Simulation summary

- low-density amorphous structure of InGaZnO4 at 5.24 grams per cubic centimetre, In atom (bonded to 5 O at 2.06 to 2.26 Å), quenched, defect-free, sample ID 1: r2SCAN meta-GGA (remark: such values missed their lab check, which had only other elements; a learned potential made the glass) quadrupole coupling constant C_Q of ¹¹⁵In 259 MHz, quadrupolar asymmetry parameter η_Q 0.82